Calculated properties

Na2MnO4 (sodium manganate) (Cmcm, no. 63), bands: r2scan by DFT-r2SCAN => energy width W of the d bands nearest the Fermi level 0.69 eV, largest transfer integral within the frontier d-band manifold 0.067 eV, on-site energy spread within the frontier d manifold 0.08 eV
CuBr2 (copper(II) bromide) (C2/m, no. 12) by DFT-PBEsol => energy width W of the d bands nearest the Fermi level 1.00 eV, largest transfer integral within the frontier d-band manifold 0.132 eV, dimension of the network formed by the dominant hoppings t_ij 2, on-site energy spread within the frontier d manifold 0.00 eV